PdSi (Pnma), self-supporting film (orientation (010), thickness 0.17 nm), 1-atom-thick layer
functional: PBEsol on rescaled r2SCAN geometries
remark: not checked against measurements; as cut, the layer is separate chains rather than a bonded sheet; partly reconstructed from the ideal cut
excess energy with respect to bulk at 0 K: 1.877 eV per atom
surface excess energy based on nominal area at 0 K: 1.77 J/m²

cleavage of the Ge–O bond by aqueous HF$_{2}$⁻ in the Ge(OH)$_{3}$-OGe(OH)$_{3}$ cluster model of GeO$_{2}$, 6 additional explicit water molecules, 1 M etchant, associative mechanism
functional: ωB97M-V/SMD//B3LYP-D4
remark: this method missed its lab check
ΔG‡ component at 25 °C from the electronic energy in vacuum: -123.8 kJ/mol
solvation part of ΔG$_{act}$ (continuum model, T = 25 °C): 71.0 kJ/mol
ZPE part of the Gibbs barrier (25 °C): 11.6 kJ/mol
thermal enthalpy contribution to the Gibbs free energy of activation at 25 °C: -4.6 kJ/mol
-TΔS term in the Gibbs free energy barrier at 25 °C: 67.8 kJ/mol

AlN, $\mathrm{Zr_{Al}}$–$\mathrm{Ca_{Al}}$ complex, charge -1, spin 1/2, about Cs symmetry, nucleus: Al with 4 N at 1.89 to 1.90 Å, 5.29 Å from the atom with the most spin
functional: DFT-HSE06
remark: the isotropic part lacks core polarization
smallest-magnitude principal value of the ²⁷Al hyperfine tensor: 6.59 MHz
principal ²⁷Al hyperfine coupling of second-largest magnitude: 6.64 MHz
principal ²⁷Al hyperfine coupling of largest magnitude: 7.83 MHz

Ru monomer at an A step (square microfacet) on Ru(0001), with Ni at every third edge site
functional: transition-state theory on r2SCAN+rVV10 with PBEsol's prefactor
remark: this method missed its lab check on barriers; the program warned about an electronic state; functionals disagree on its spin; the slab's magnetism may be an artefact; the added element's arrangement is assumed
periphery-diffusion hopping rate per path along the foot of the step at 25 °C: 1.2e-08 s⁻¹
periphery-diffusion hopping rate per path along the foot of the step at 100 °C: 0.00019 s⁻¹
periphery-diffusion hopping rate per path along the foot of the step at 250 °C: 11 s⁻¹
periphery-diffusion hopping rate per path along the foot of the step at 400 °C: 5000 s⁻¹

GaAs, $\mathrm{Au_{Ga}}$, lowest-energy configuration for each charge state
functional: DFT-r2SCAN
remark: the spin is unsure
P$_{min}$ (q = 0), lowest principal value of the elastic dipole tensor P$_{ij}$ (P > 0 for expansion): -1.0 eV
median of the three elastic dipole tensor eigenvalues for the defect with charge 0 (positive when the crystal tends to expand): 0.0 eV
maximum eigenvalue of the elastic dipole tensor P$_{ij}$ for q = 0 (positive = expansive): 6.4 eV

4H-SiC (P6$_{3}$mc), $\mathrm{P_{C}}$–$\mathrm{Be_{Si}}$ complex, 4H polytype, charge 0, spin 1/2, on the hexagonal site of Si and the quasi-cubic site of C, about C1 symmetry, nucleus: C with 4 Si at 1.88 to 1.90 Å, 5.97 Å from the atom with the most spin
functional: r2SCAN on HSE06 geometries
Voronoi atomic spin population ρ: 0.043 electrons

bare GaN(10-10), band of the Mo-O stretch of O bonded to Mo (one mode per cell) at the reacting site after the step MoO2Cl2 → MoO2Cl* + Cl*, 1.0 nm² cell
functional: rev-vdW-DF2
remark: not checked against measurements; the product may have lower forms
out-of-plane IR intensity per cell: 39 km/mol

uncoated MgO(100) substrate, ordered monolayer of the sulfonic acid C12H26O3S (R-SO3H → RSO3* + H*, R = dodecyl, H* on a surface anion), 4.55 molecules/nm², 2 per cell
functional: rev-vdW-DF2
remark: this kind of calculation missed its lab check
monolayer thickness d between the uppermost atoms of the uncoated substrate and of the molecules, neglecting H: 15.1 Å

the gas-phase abstraction AlH(CH3)2 + Br → AlH(CH2)(CH3) + HBr
functional: r2SCAN-D4//ωB97X-D3(BJ)
remark: the same calculation in ωB97M-V missed its lab check on activation energies; the saddle lies below the separated products
enthalpic barrier at 298 K from infinitely separated reactants along the doublet reaction path: 4.0 kJ/mol

reaction Rh(acac)(cod)* → Rh(acac)* + cod* on Rh(111) precovered with 11.4 Al per nm², 1.57 nm² cell, acac: acetylacetonate, cod: 1,5-cyclooctadiene
functional: RPBE//rev-vdW-DF2
remark: the layer has a lower arrangement that the search missed; the barrier may be far too high, as the path may not begin at the reactant's lowest pose; the saddle has no imaginary mode on a rigid slab; the surface itself rearranges; the search may have missed a lower arrangement of the layer; the clean surface's value is doubtful; it binds differently on the clean surface
transition-state energy relative to that on the clean surface, both referenced to the gas phase: -3.60 eV

gas-phase dissociative electron attachment e⁻ + MnCp(CO)2(PF3) → MnCp(CO)2⁻ + PF3
functional: ωB97M-V//ωB97X-D3(BJ)
remark: not checked against measurements; the double hybrid and the other functionals disagree
thermochemical threshold E$_{th}$(0 K): 0.63 eV

Ge dangling bond (backed by three Ge) with added F near the interface of GeO2 on Ge(001) (model 2), 0.0 angstroms inside the germanium from interface 2
functional: DFT-r2SCAN
remark: one site in one model; the site was built around H, so may be tight; a lower structure may be missing; not checked against measurements
F binding energy at fixed charge state q = 0 (free-atom reference, positive = bound): 4.42 eV
energy required to remove F as a free atom with E$_{F}$ at the top of the Ge valence band: 4.25 eV
F detachment energy to a free atom (electron chemical potential at Ge midgap, positive if bound): 4.12 eV
dissociation energy to release a free F atom with the Fermi level at the CBM of Ge (positive if bound): 3.99 eV